Relaxed structures from a DFT study of these cases:
- bis(2,4-dimethylpentadienyl)ruthenium adsorbed on amorphous Al2O3 with 7.2 OH per nm²
- the reaction O-H* + Ru(dmpd)2 → O-Ru(dmpd)* + Hdmpd (Ru(dmpd)2 = bis(2,4-dimethylpentadienyl)ruthenium) on amorphous Al2O3 with 7.2 OH per nm²
- the reaction Ru(dmpd)2 → Ru(dmpd)* + dmpd* (Ru(dmpd)2 = bis(2,4-dimethylpentadienyl)ruthenium) on amorphous Al2O3 with 7.2 OH per nm²

They can include metastable forms and reference structures, such as a clean host or a free molecule. Learned potentials proposed many of the starting structures, and made any amorphous part.

A slab (Al72H28O122), relaxed in r2SCAN+rVV10 with the first 104 atoms held:
222
Lattice="14.9465 0 0 -0.4733 14.8365 0 0 0 35" pbc="T T F"
H 10.179 3.767 6
H 2.469 11.185 6
H 1.038 0.044 6.198
H 8.275 7.462 6.198
H 3.041 3.541 6.731
H 10.277 10.959 6.731
O 0.355 0.411 6.761
O 10.582 3.503 6.828
O 7.592 7.829 6.761
O 2.872 10.921 6.828
H 12.92 3.476 7.071
H 5.21 10.894 7.071
O 3.419 3.941 7.52
O 10.655 11.36 7.52
H 5.532 0.909 7.611
H 12.769 8.327 7.611
O 12.959 4.206 7.703
H 6.51 6.627 7.696
O 5.249 11.624 7.703
H 13.746 14.045 7.696
O 0.908 3.279 7.923
O 9.609 5.759 7.856
O 8.144 10.697 7.923
O 1.899 13.177 7.856
O 2.869 1.349 8.008
O 5.553 1.782 8.013
O 10.106 8.767 8.008
O 12.79 9.2 8.013
O 9.796 0.95 8.106
Al 0.861 1.464 8.097
Al 9.611 2.621 8.104
O 7.967 3.343 8.13
Al 11.228 4.802 8.081
O 2.086 8.368 8.106
Al 8.097 8.882 8.097
Al 1.901 10.039 8.104
O 0.257 10.761 8.13
Al 3.518 12.22 8.081
O 6.422 5.827 8.281
O 13.659 13.245 8.281
Al 8.092 5.105 8.485
Al 0.382 12.523 8.485
Al 4.02 2.601 8.626
O 11.853 6.381 8.639
Al 11.257 10.019 8.626
O 4.143 13.8 8.639
O 14.058 1.818 8.656
O 6.348 9.236 8.656
Al 2.06 4.405 8.78
Al 10.14 7.227 8.85
Al 9.296 11.824 8.78
Al 2.43 14.646 8.85
Al 14.329 3.702 8.858
Al 6.62 11.12 8.858
O 3.364 5.818 9.201
O 10.6 13.236 9.201
Al 6.812 2.434 9.336
O 10.482 3.667 9.326
Al 14.048 9.853 9.336
O 2.772 11.086 9.326
Al 10.332 0.011 9.432
O 1.192 0.202 9.424
Al 2.622 7.429 9.432
O 8.428 7.62 9.424
O 5.396 3.583 9.509
O 0.506 5.039 9.528
Al 5.085 5.312 9.5
O 12.633 11.001 9.509
O 7.743 12.458 9.528
Al 12.322 12.73 9.5
O 2.82 3.28 9.972
O 10.057 10.698 9.972
Al 12.64 7.015 10.114
Al 4.93 14.433 10.114
O 6.635 0.832 10.174
Al 13.199 1.684 10.16
O 8.344 5.219 10.245
O 13.872 8.251 10.174
Al 5.489 9.102 10.16
O 0.634 12.638 10.245
O 11.574 0.961 10.329
O 3.864 8.38 10.329
O 13.266 3.426 10.36
O 5.556 10.844 10.36
O 3.74 0.205 10.503
O 10.977 7.623 10.503
O 8.234 2.634 10.619
O 0.524 10.052 10.619
Al 7.493 6.852 10.739
O 1.411 7.275 10.674
Al -0.216 14.27 10.739
O 8.648 14.694 10.674
Al 9.451 3.925 10.782
Al 1.741 11.344 10.782
O 5.783 6.028 10.955
O 13.02 13.446 10.955
O 13.334 5.786 11.122
O 5.624 13.205 11.122
Al 0.322 5.853 11.183
Al 7.559 13.271 11.183
O 14.385 0.993 11.252
O 6.675 8.411 11.252
Al 7.978 1.094 11.604
Al 0.268 8.512 11.604
Al 2.662 3.553 11.643
Al 9.899 10.971 11.643
Al 12.511 4.328 11.701
Al 4.802 11.746 11.701
O 10.707 4.465 11.953
O 2.997 11.883 11.953
Al 2.94 0.411 12.088
Al 11.051 0.921 12.083
Al 10.177 7.83 12.088
Al 3.341 8.34 12.083
O 1.125 4.376 12.192
O 8.62 6.932 12.21
O 8.363 11.795 12.192
O 0.911 14.35 12.21
O 4.003 4.339 12.503
O 11.24 11.758 12.503
O 9.551 1.701 12.568
O 2.819 2.099 12.576
O 0.146 6.92 12.621
O 1.842 9.12 12.568
O 10.054 9.517 12.576
O 7.383 14.338 12.621
O 12.363 2.047 12.663
Al 5.187 5.752 12.688
O 4.654 9.465 12.663
Al 12.424 13.17 12.688
O 6.64 1.695 12.771
O 13.876 9.114 12.771
Al 13.956 1.242 12.898
Al 6.246 8.66 12.898
O 3.727 6.922 13.064
O 10.963 14.34 13.064
O 11.38 7.192 13.179
O 3.671 14.609 13.178
O 6.647 4.771 13.322
O 13.884 12.19 13.323
O 12.702 4.535 13.512
O 6.234 7.069 13.533
O 4.993 11.953 13.512
O 13.47 14.488 13.533
Al 7.822 6.293 13.711
Al 0.112 13.712 13.711
Al 5.424 0.788 13.784
Al 6.65 3.112 13.832
Al 10.84 4.872 13.809
Al 12.661 8.206 13.783
Al 13.886 10.531 13.832
Al 3.13 12.29 13.808
Al 0.684 3.844 13.872
Al 7.921 11.262 13.872
O 14.488 2.512 13.962
Al 3.673 3.435 14.048
O 6.779 9.929 13.962
Al 10.91 10.853 14.049
Al 9.486 2.059 14.311
O 9.112 5.168 14.344
Al 0.341 6.879 14.326
Al 1.776 9.478 14.311
O 1.402 12.587 14.346
Al 7.578 14.298 14.326
O 5.064 2.455 14.498
Al 12.558 2.797 14.46
O 10.8 3.181 14.533
O 12.3 9.873 14.498
Al 4.848 10.215 14.46
O 3.09 10.599 14.533
H 8.692 4.256 14.658
H 0.982 11.674 14.66
O 8.081 2.935 14.798
O 2.057 3.124 14.786
O 0.11 5.204 14.806
O 0.372 10.354 14.798
O 9.294 10.542 14.788
O 7.347 12.623 14.806
O 1.333 0.05 14.921
O 9.499 0.336 14.879
O 3.964 5.085 14.912
Al 3.505 6.982 14.935
O 13.627 7.219 14.919
O 8.571 7.469 14.919
O 1.789 7.755 14.879
O 11.2 12.504 14.912
Al 10.742 14.401 14.935
O 5.918 14.637 14.919
Al 13.165 5.439 15.095
Al 5.456 12.858 15.095
O 12.31 1.103 15.173
O 4.601 8.521 15.173
O 11.39 5.757 15.342
O 3.681 13.175 15.342
Al 1.534 1.642 15.654
Al 8.769 9.06 15.652
O 13.114 3.795 15.943
H 4.015 5.031 15.883
Al 9.865 6.52 15.863
O 5.404 11.214 15.943
H 11.248 12.45 15.883
Al 2.156 13.938 15.863
H 12.642 0.981 16.071
H 4.941 8.395 16.067
H 13.917 3.407 16.349
H 6.206 10.825 16.35
O 3.036 0.883 16.366
O 10.271 8.301 16.367
O 3.595 6.679 16.692
O 10.833 14.098 16.693
O 0.338 2.189 16.789
O 7.573 9.605 16.789
H 3.605 1.165 17.082
H 10.838 8.583 17.083
O 9.169 5.871 17.289
H 3.066 7.202 17.293
O 1.465 13.292 17.293
H 10.288 14.605 17.291
H 9.289 4.954 17.528
H 1.581 12.374 17.53
H 0.179 1.665 17.575
H 7.417 9.081 17.576

A slab (Al72H28O122), relaxed in r2SCAN+rVV10 with the first 104 atoms held:
222
Lattice="14.9465 0 0 -0.4733 14.8365 0 0 0 35" pbc="T T F"
H 10.179 3.767 6
H 2.469 11.185 6
H 1.038 0.044 6.198
H 8.275 7.462 6.198
H 3.041 3.541 6.731
H 10.277 10.959 6.731
O 0.355 0.411 6.761
O 10.582 3.503 6.828
O 7.592 7.829 6.761
O 2.872 10.921 6.828
H 12.92 3.476 7.071
H 5.21 10.894 7.071
O 3.419 3.941 7.52
O 10.655 11.36 7.52
H 5.532 0.909 7.611
H 12.769 8.327 7.611
O 12.959 4.206 7.703
H 6.51 6.627 7.696
O 5.249 11.624 7.703
H 13.746 14.045 7.696
O 0.908 3.279 7.923
O 9.609 5.759 7.856
O 8.144 10.697 7.923
O 1.899 13.177 7.856
O 2.869 1.349 8.008
O 5.553 1.782 8.013
O 10.106 8.767 8.008
O 12.79 9.2 8.013
O 9.796 0.95 8.106
Al 0.861 1.464 8.097
Al 9.611 2.621 8.104
O 7.967 3.343 8.13
Al 11.228 4.802 8.081
O 2.086 8.368 8.106
Al 8.097 8.882 8.097
Al 1.901 10.039 8.104
O 0.257 10.761 8.13
Al 3.518 12.22 8.081
O 6.422 5.827 8.281
O 13.659 13.245 8.281
Al 8.092 5.105 8.485
Al 0.382 12.523 8.485
Al 4.02 2.601 8.626
O 11.853 6.381 8.639
Al 11.257 10.019 8.626
O 4.143 13.8 8.639
O 14.058 1.818 8.656
O 6.348 9.236 8.656
Al 2.06 4.405 8.78
Al 10.14 7.227 8.85
Al 9.296 11.824 8.78
Al 2.43 14.646 8.85
Al 14.329 3.702 8.858
Al 6.62 11.12 8.858
O 3.364 5.818 9.201
O 10.6 13.236 9.201
Al 6.812 2.434 9.336
O 10.482 3.667 9.326
Al 14.048 9.853 9.336
O 2.772 11.086 9.326
Al 10.332 0.011 9.432
O 1.192 0.202 9.424
Al 2.622 7.429 9.432
O 8.428 7.62 9.424
O 5.396 3.583 9.509
O 0.506 5.039 9.528
Al 5.085 5.312 9.5
O 12.633 11.001 9.509
O 7.743 12.458 9.528
Al 12.322 12.73 9.5
O 2.82 3.28 9.972
O 10.057 10.698 9.972
Al 12.64 7.015 10.114
Al 4.93 14.433 10.114
O 6.635 0.832 10.174
Al 13.199 1.684 10.16
O 8.344 5.219 10.245
O 13.872 8.251 10.174
Al 5.489 9.102 10.16
O 0.634 12.638 10.245
O 11.574 0.961 10.329
O 3.864 8.38 10.329
O 13.266 3.426 10.36
O 5.556 10.844 10.36
O 3.74 0.205 10.503
O 10.977 7.623 10.503
O 8.234 2.634 10.619
O 0.524 10.052 10.619
Al 7.493 6.852 10.739
O 1.411 7.275 10.674
Al -0.216 14.27 10.739
O 8.648 14.694 10.674
Al 9.451 3.925 10.782
Al 1.741 11.344 10.782
O 5.783 6.028 10.955
O 13.02 13.446 10.955
O 13.334 5.786 11.122
O 5.624 13.205 11.122
Al 0.322 5.853 11.183
Al 7.559 13.271 11.183
O 14.385 0.993 11.252
O 6.675 8.411 11.252
Al 7.978 1.094 11.604
Al 0.268 8.512 11.604
Al 2.661 3.553 11.642
Al 9.897 10.971 11.642
Al 12.512 4.328 11.7
Al 4.802 11.746 11.702
O 10.707 4.464 11.952
O 2.997 11.884 11.951
Al 2.941 0.41 12.087
Al 11.051 0.922 12.083
Al 10.177 7.829 12.088
Al 3.34 8.341 12.084
O 1.124 4.374 12.192
O 8.62 6.932 12.21
O 8.361 11.794 12.192
O 0.908 14.354 12.215
O 4.004 4.338 12.5
O 11.238 11.758 12.501
O 9.552 1.701 12.57
O 2.819 2.098 12.575
O 0.146 6.919 12.621
O 1.84 9.118 12.57
O 10.058 9.517 12.576
O 7.383 14.339 12.622
O 12.366 2.047 12.664
Al 5.186 5.751 12.689
O 4.654 9.465 12.661
Al 12.42 13.169 12.686
O 6.639 1.696 12.77
O 13.87 9.111 12.766
Al 13.957 1.241 12.899
Al 6.245 8.659 12.898
O 3.726 6.922 13.063
O 10.962 14.34 13.064
O 11.379 7.187 13.178
O 3.67 14.61 13.177
O 6.645 4.769 13.324
O 13.877 12.188 13.323
O 12.704 4.533 13.511
O 6.233 7.068 13.532
O 4.993 11.955 13.512
O 13.466 14.486 13.53
Al 7.821 6.292 13.711
Al 0.106 13.704 13.71
Al 5.425 0.785 13.781
Al 6.649 3.111 13.833
Al 10.84 4.873 13.807
Al 12.659 8.204 13.781
Al 13.884 10.527 13.826
Al 3.13 12.287 13.811
Al 0.685 3.844 13.873
Al 7.919 11.261 13.873
O 14.494 2.505 13.97
Al 3.675 3.432 14.044
O 6.78 9.927 13.962
Al 10.906 10.847 14.044
Al 9.486 2.057 14.313
O 9.111 5.166 14.341
Al 0.342 6.88 14.326
Al 1.776 9.478 14.316
O 1.401 12.584 14.338
Al 7.578 14.296 14.327
O 5.063 2.45 14.501
Al 12.556 2.797 14.459
O 10.799 3.181 14.533
O 12.298 9.871 14.496
Al 4.847 10.215 14.461
O 3.091 10.597 14.525
H 8.692 4.256 14.658
H 0.984 11.672 14.664
O 8.081 2.931 14.8
O 2.059 3.12 14.782
O 0.11 5.204 14.806
O 0.368 10.352 14.789
O 9.292 10.539 14.787
O 7.347 12.622 14.808
O 9.501 0.334 14.883
O 3.968 5.082 14.906
Al 3.506 6.982 14.934
O 13.626 7.217 14.917
O 8.569 7.466 14.923
O 1.79 7.753 14.879
O 11.189 12.5 14.91
Al 10.744 14.4 14.933
O 5.917 14.637 14.92
O 1.301 0.029 14.953
Al 13.165 5.439 15.094
Al 5.452 12.856 15.099
O 12.309 1.103 15.173
O 4.601 8.519 15.172
O 11.39 5.756 15.342
O 3.678 13.178 15.343
Al 1.529 1.638 15.645
Al 8.766 9.059 15.653
O 13.112 3.795 15.942
H 4.015 5.03 15.877
Al 9.866 6.52 15.865
O 5.406 11.211 15.94
H 11.223 12.447 15.882
Al 2.148 13.917 15.87
H 12.638 0.988 16.073
H 4.935 8.403 16.07
O 3.033 0.878 16.348
H 13.917 3.407 16.344
H 6.207 10.824 16.349
O 10.27 8.301 16.366
O 3.591 6.666 16.688
O 10.849 14.096 16.695
O 0.329 2.191 16.777
O 7.573 9.609 16.789
H 3.711 1.206 16.939
H 10.847 8.588 17.073
O 9.174 5.866 17.291
H 3.063 7.189 17.289
O 1.565 13.141 17.281
H 10.279 14.58 17.291
H 9.301 4.95 17.529
H 7.414 9.093 17.581
H 0.677 13.245 17.614
H 0.306 1.846 17.669

A slab (Al72C7H38O122Ru), relaxed in r2SCAN+rVV10 with the first 104 atoms held:
240
Lattice="14.9465 0 0 -0.4733 14.8365 0 0 0 35" pbc="T T F"
H 10.179 3.767 6
H 2.469 11.185 6
H 1.038 0.044 6.198
H 8.275 7.462 6.198
H 3.041 3.541 6.731
H 10.277 10.959 6.731
O 0.355 0.411 6.761
O 10.582 3.503 6.828
O 7.592 7.829 6.761
O 2.872 10.921 6.828
H 12.92 3.476 7.071
H 5.21 10.894 7.071
O 3.419 3.941 7.52
O 10.655 11.36 7.52
H 5.532 0.909 7.611
H 12.769 8.327 7.611
O 12.959 4.206 7.703
H 6.51 6.627 7.696
O 5.249 11.624 7.703
H 13.746 14.045 7.696
O 0.908 3.279 7.923
O 9.609 5.759 7.856
O 8.144 10.697 7.923
O 1.899 13.177 7.856
O 2.869 1.349 8.008
O 5.553 1.782 8.013
O 10.106 8.767 8.008
O 12.79 9.2 8.013
O 9.796 0.95 8.106
Al 0.861 1.464 8.097
Al 9.611 2.621 8.104
O 7.967 3.343 8.13
Al 11.228 4.802 8.081
O 2.086 8.368 8.106
Al 8.097 8.882 8.097
Al 1.901 10.039 8.104
O 0.257 10.761 8.13
Al 3.518 12.22 8.081
O 6.422 5.827 8.281
O 13.659 13.245 8.281
Al 8.092 5.105 8.485
Al 0.382 12.523 8.485
Al 4.02 2.601 8.626
O 11.853 6.381 8.639
Al 11.257 10.019 8.626
O 4.143 13.8 8.639
O 14.058 1.818 8.656
O 6.348 9.236 8.656
Al 2.06 4.405 8.78
Al 10.14 7.227 8.85
Al 9.296 11.824 8.78
Al 2.43 14.646 8.85
Al 14.329 3.702 8.858
Al 6.62 11.12 8.858
O 3.364 5.818 9.201
O 10.6 13.236 9.201
Al 6.812 2.434 9.336
O 10.482 3.667 9.326
Al 14.048 9.853 9.336
O 2.772 11.086 9.326
Al 10.332 0.011 9.432
O 1.192 0.202 9.424
Al 2.622 7.429 9.432
O 8.428 7.62 9.424
O 5.396 3.583 9.509
O 0.506 5.039 9.528
Al 5.085 5.312 9.5
O 12.633 11.001 9.509
O 7.743 12.458 9.528
Al 12.322 12.73 9.5
O 2.82 3.28 9.972
O 10.057 10.698 9.972
Al 12.64 7.015 10.114
Al 4.93 14.433 10.114
O 6.635 0.832 10.174
Al 13.199 1.684 10.16
O 8.344 5.219 10.245
O 13.872 8.251 10.174
Al 5.489 9.102 10.16
O 0.634 12.638 10.245
O 11.574 0.961 10.329
O 3.864 8.38 10.329
O 13.266 3.426 10.36
O 5.556 10.844 10.36
O 3.74 0.205 10.503
O 10.977 7.623 10.503
O 8.234 2.634 10.619
O 0.524 10.052 10.619
Al 7.493 6.852 10.739
O 1.411 7.275 10.674
Al -0.216 14.27 10.739
O 8.648 14.694 10.674
Al 9.451 3.925 10.782
Al 1.741 11.344 10.782
O 5.783 6.028 10.955
O 13.02 13.446 10.955
O 13.334 5.786 11.122
O 5.624 13.205 11.122
Al 0.322 5.853 11.183
Al 7.559 13.271 11.183
O 14.385 0.993 11.252
O 6.675 8.411 11.252
Al 7.978 1.094 11.604
Al 0.268 8.512 11.604
Al 2.663 3.553 11.644
Al 9.899 10.972 11.642
Al 12.512 4.328 11.701
Al 4.801 11.746 11.7
O 10.706 4.465 11.953
O 2.997 11.888 11.951
Al 2.94 0.41 12.088
Al 11.05 0.921 12.083
Al 10.178 7.83 12.088
Al 3.343 8.341 12.083
O 1.127 4.376 12.193
O 8.621 6.932 12.21
O 8.364 11.797 12.192
O 0.909 14.349 12.212
O 4.003 4.341 12.507
O 11.241 11.757 12.502
O 9.551 1.702 12.569
O 2.82 2.098 12.576
O 0.144 6.921 12.621
O 1.842 9.121 12.564
O 10.056 9.518 12.577
O 7.382 14.339 12.621
O 12.362 2.046 12.663
Al 5.186 5.753 12.689
O 4.657 9.469 12.656
Al 12.423 13.17 12.688
O 6.637 1.696 12.772
O 13.875 9.115 12.769
Al 13.956 1.242 12.897
Al 6.246 8.661 12.897
O 3.729 6.924 13.066
O 10.961 14.339 13.064
O 11.381 7.192 13.179
O 3.67 14.605 13.178
O 6.645 4.771 13.325
O 13.884 12.19 13.323
O 12.702 4.536 13.512
O 6.236 7.07 13.532
O 4.997 11.958 13.51
O 13.467 14.488 13.532
Al 7.823 6.293 13.711
Al 0.109 13.711 13.714
Al 5.421 0.787 13.783
Al 6.648 3.112 13.833
Al 10.841 4.873 13.809
Al 12.662 8.206 13.783
Al 13.887 10.531 13.831
Al 3.132 12.296 13.807
Al 0.685 3.842 13.874
Al 7.922 11.265 13.871
O 14.485 2.513 13.96
O 6.782 9.931 13.96
Al 10.911 10.852 14.047
Al 3.672 3.437 14.052
Al 9.487 2.06 14.312
O 9.112 5.169 14.346
Al 0.344 6.88 14.325
Al 1.779 9.482 14.306
Al 7.577 14.3 14.325
O 1.403 12.59 14.354
O 5.062 2.454 14.503
Al 12.559 2.797 14.459
O 10.8 3.182 14.534
O 12.301 9.873 14.5
Al 4.849 10.22 14.452
O 3.094 10.602 14.515
H 8.692 4.256 14.66
H 0.987 11.679 14.677
O 8.081 2.934 14.798
O 2.057 3.12 14.789
O 0.111 5.204 14.805
O 0.371 10.35 14.796
O 9.294 10.545 14.788
O 7.348 12.625 14.807
O 1.326 0.048 14.925
O 9.498 0.336 14.881
O 3.955 5.088 14.918
Al 3.506 6.988 14.94
O 13.629 7.22 14.921
O 8.57 7.469 14.921
O 1.791 7.757 14.872
O 11.203 12.503 14.909
Al 10.741 14.4 14.933
O 5.916 14.639 14.921
Al 13.167 5.44 15.095
Al 5.454 12.859 15.096
O 12.307 1.101 15.174
O 4.607 8.527 15.166
O 11.391 5.759 15.343
O 3.681 13.176 15.345
Al 8.766 9.062 15.65
Al 1.542 1.636 15.658
O 13.115 3.795 15.943
H 4.008 5.031 15.889
Al 9.866 6.522 15.864
O 5.411 11.211 15.937
H 11.248 12.452 15.881
Al 2.143 13.916 15.864
H 4.981 8.395 16.046
H 12.622 0.988 16.08
H 13.921 3.41 16.346
H 6.218 10.822 16.336
O 3.044 0.868 16.36
O 10.268 8.305 16.366
O 3.59 6.685 16.694
O 10.829 14.095 16.693
O 0.35 2.19 16.793
O 7.566 9.606 16.783
H 1.856 9.702 16.932
H 3.686 1.182 16.996
H 10.844 8.593 17.073
O 9.176 5.875 17.294
H 3.152 7.288 17.296
O 1.397 13.23 17.256
H 10.239 14.563 17.283
H 9.294 4.956 17.527
H 3.538 10.018 17.535
H 0.169 1.649 17.564
H 7.421 9.098 17.583
C 2.475 10.08 17.746
H 0.089 8.999 18.292
H 4.517 11.361 18.392
Ru 1.89 11.907 18.494
C 3.895 12.064 18.936
H 4.308 13.073 18.937
C 1.915 9.828 19.048
C 0.708 8.942 19.19
H 1.014 7.897 19.303
H 0.1 9.212 20.054
C 3.203 11.699 20.144
C 2.362 10.552 20.179
H 3.33 13.644 21.039
H 1.778 10.421 21.086
C 3.222 12.603 21.346
H 2.315 12.509 21.945
H 4.079 12.364 21.984

A slab (Al72C7H38O122Ru), relaxed in r2SCAN+rVV10 with the first 104 atoms held:
240
Lattice="14.9465 0 0 -0.4733 14.8365 0 0 0 35" pbc="T T F"
H 10.179 3.767 6
H 2.469 11.185 6
H 1.038 0.044 6.198
H 8.275 7.462 6.198
H 3.041 3.541 6.731
H 10.277 10.959 6.731
O 0.355 0.411 6.761
O 10.582 3.503 6.828
O 7.592 7.829 6.761
O 2.872 10.921 6.828
H 12.92 3.476 7.071
H 5.21 10.894 7.071
O 3.419 3.941 7.52
O 10.655 11.36 7.52
H 5.532 0.909 7.611
H 12.769 8.327 7.611
O 12.959 4.206 7.703
H 6.51 6.627 7.696
O 5.249 11.624 7.703
H 13.746 14.045 7.696
O 0.908 3.279 7.923
O 9.609 5.759 7.856
O 8.144 10.697 7.923
O 1.899 13.177 7.856
O 2.869 1.349 8.008
O 5.553 1.782 8.013
O 10.106 8.767 8.008
O 12.79 9.2 8.013
O 9.796 0.95 8.106
Al 0.861 1.464 8.097
Al 9.611 2.621 8.104
O 7.967 3.343 8.13
Al 11.228 4.802 8.081
O 2.086 8.368 8.106
Al 8.097 8.882 8.097
Al 1.901 10.039 8.104
O 0.257 10.761 8.13
Al 3.518 12.22 8.081
O 6.422 5.827 8.281
O 13.659 13.245 8.281
Al 8.092 5.105 8.485
Al 0.382 12.523 8.485
Al 4.02 2.601 8.626
O 11.853 6.381 8.639
Al 11.257 10.019 8.626
O 4.143 13.8 8.639
O 14.058 1.818 8.656
O 6.348 9.236 8.656
Al 2.06 4.405 8.78
Al 10.14 7.227 8.85
Al 9.296 11.824 8.78
Al 2.43 14.646 8.85
Al 14.329 3.702 8.858
Al 6.62 11.12 8.858
O 3.364 5.818 9.201
O 10.6 13.236 9.201
Al 6.812 2.434 9.336
O 10.482 3.667 9.326
Al 14.048 9.853 9.336
O 2.772 11.086 9.326
Al 10.332 0.011 9.432
O 1.192 0.202 9.424
Al 2.622 7.429 9.432
O 8.428 7.62 9.424
O 5.396 3.583 9.509
O 0.506 5.039 9.528
Al 5.085 5.312 9.5
O 12.633 11.001 9.509
O 7.743 12.458 9.528
Al 12.322 12.73 9.5
O 2.82 3.28 9.972
O 10.057 10.698 9.972
Al 12.64 7.015 10.114
Al 4.93 14.433 10.114
O 6.635 0.832 10.174
Al 13.199 1.684 10.16
O 8.344 5.219 10.245
O 13.872 8.251 10.174
Al 5.489 9.102 10.16
O 0.634 12.638 10.245
O 11.574 0.961 10.329
O 3.864 8.38 10.329
O 13.266 3.426 10.36
O 5.556 10.844 10.36
O 3.74 0.205 10.503
O 10.977 7.623 10.503
O 8.234 2.634 10.619
O 0.524 10.052 10.619
Al 7.493 6.852 10.739
O 1.411 7.275 10.674
Al -0.216 14.27 10.739
O 8.648 14.694 10.674
Al 9.451 3.925 10.782
Al 1.741 11.344 10.782
O 5.783 6.028 10.955
O 13.02 13.446 10.955
O 13.334 5.786 11.122
O 5.624 13.205 11.122
Al 0.322 5.853 11.183
Al 7.559 13.271 11.183
O 14.385 0.993 11.252
O 6.675 8.411 11.252
Al 7.978 1.094 11.604
Al 0.268 8.512 11.604
Al 2.663 3.552 11.644
Al 9.899 10.972 11.642
Al 12.512 4.328 11.701
Al 4.8 11.747 11.702
O 10.707 4.465 11.953
O 2.994 11.887 11.954
Al 2.94 0.41 12.088
Al 11.051 0.923 12.083
Al 10.176 7.829 12.088
Al 3.344 8.338 12.082
O 1.127 4.378 12.192
O 8.619 6.934 12.212
O 8.363 11.795 12.192
O 0.91 14.347 12.213
O 4.002 4.342 12.509
O 11.24 11.76 12.502
O 9.551 1.701 12.57
O 2.816 2.097 12.574
O 0.144 6.921 12.62
O 1.845 9.118 12.561
O 10.058 9.518 12.577
O 7.384 14.338 12.622
O 12.364 2.048 12.662
Al 5.188 5.754 12.689
O 4.656 9.465 12.661
Al 12.422 13.173 12.686
O 6.638 1.695 12.772
O 13.861 9.11 12.756
Al 13.957 1.244 12.898
Al 6.248 8.662 12.898
O 3.729 6.922 13.066
O 10.962 14.342 13.065
O 11.375 7.186 13.182
O 3.669 14.608 13.18
O 6.647 4.773 13.326
O 13.881 12.194 13.316
O 12.704 4.537 13.512
O 6.235 7.072 13.534
O 4.994 11.956 13.512
O 13.467 14.49 13.534
Al 7.823 6.296 13.715
Al 0.109 13.711 13.715
Al 5.42 0.79 13.786
Al 6.651 3.113 13.832
Al 10.842 4.877 13.808
Al 12.657 8.204 13.781
Al 13.879 10.531 13.808
Al 3.127 12.294 13.812
Al 0.684 3.846 13.871
Al 7.92 11.265 13.873
O 14.487 2.515 13.962
O 6.778 9.933 13.962
Al 10.909 10.852 14.046
Al 3.676 3.444 14.056
Al 9.489 2.06 14.313
O 9.114 5.171 14.345
Al 0.34 6.882 14.324
Al 1.782 9.479 14.302
Al 7.577 14.3 14.327
O 1.398 12.591 14.369
O 5.065 2.459 14.5
Al 12.559 2.8 14.459
O 10.801 3.184 14.533
O 12.301 9.874 14.495
Al 4.849 10.218 14.455
O 3.092 10.602 14.522
H 8.695 4.26 14.66
H 0.979 11.672 14.674
O 8.083 2.935 14.798
O 2.058 3.13 14.785
O 0.11 5.207 14.806
O 0.37 10.35 14.755
O 9.293 10.546 14.787
O 7.346 12.625 14.809
O 1.323 0.052 14.926
O 9.501 0.335 14.884
O 3.961 5.093 14.924
Al 3.503 6.988 14.938
O 13.626 7.222 14.919
O 8.569 7.47 14.929
O 1.788 7.756 14.871
O 11.197 12.503 14.911
Al 10.745 14.402 14.935
O 5.916 14.639 14.92
Al 13.167 5.441 15.097
Al 5.453 12.859 15.097
O 12.309 1.105 15.174
O 4.598 8.525 15.174
O 11.393 5.757 15.346
O 3.68 13.175 15.346
Al 1.544 1.644 15.651
Al 8.775 9.064 15.655
O 13.117 3.795 15.944
H 3.998 5.039 15.896
Al 9.871 6.524 15.865
O 5.402 11.212 15.945
H 11.232 12.449 15.883
Al 2.15 13.933 15.863
H 12.641 0.988 16.073
H 4.898 8.416 16.085
O 3.061 0.891 16.329
H 13.922 3.41 16.347
H 6.209 10.825 16.345
O 10.285 8.307 16.353
O 3.574 6.701 16.701
O 10.845 14.094 16.697
O 0.355 2.196 16.791
O 7.586 9.614 16.795
H 3.656 1.182 17.02
H 10.895 8.607 17.027
H 1.201 9.453 17.069
H 14.371 9.991 17.072
O 9.175 5.879 17.294
H 3.001 7.211 17.273
H 2.857 10.184 17.281
O 1.506 13.312 17.328
H 10.268 14.574 17.289
H 13.38 11.474 17.384
H 9.317 4.967 17.543
H 0.204 1.68 17.585
H 7.406 9.069 17.563
C 1.851 10.068 17.686
C 14.189 10.829 17.736
Ru 0.962 11.819 18.321
C 1.764 10.026 19.12
C 14.28 10.716 19.166
H 3.843 10.425 19.44
H 12.738 12.154 19.56
C 0.517 10.223 19.776
C 3.01 9.946 19.958
H 3.29 8.9 20.123
C 13.215 11.303 20.051
H 12.432 10.564 20.246
H 0.563 10.316 20.857
H 2.884 10.422 20.932
H 13.614 11.633 21.012
